Simulation summary

When the gas-phase adduct of In(CH$_{3}$O)$_{2}$F with CH$_{3}$OH preceding protonolysis to In(CH$_{3}$O)$_{3}$ and HF (2S+1 = 1) is calculated with ωB97X-D3(BJ), the d(In–F) for the bond broken by the reaction is 1.99 Å, the indium-fluorine bond order from Mayer analysis for the bond that the reaction breaks is 0.74, the d(H–O) for the bond broken by the reaction is 0.97 Å, the hydrogen-oxygen bond order from Mayer analysis for the bond that the reaction breaks is 0.92, the d(In–O) for the bond formed by the reaction is 2.27 Å and the bond order (Mayer) of the In–O bond formed on going from reactants to products is 0.33.
We ran ωB97X-D3(BJ) on the gas-phase conversion of InHF$_{2}$ to InH$_{2}$F via protonolysis by H$_{2}$ with release of HF and found that its r(In–F) of the reacting bond in the first reactant is 1.94 Å, its In–F Mayer bond order in the first reactant (reacting bond) is 0.86, its In Hirshfeld charge (first reactant) is 0.80 e, its second-reactant H-H bond length for the bond that reacts is 0.76 Å and its bond order (Mayer) of the second reactant's H-H bond involved in the reaction is 1.00.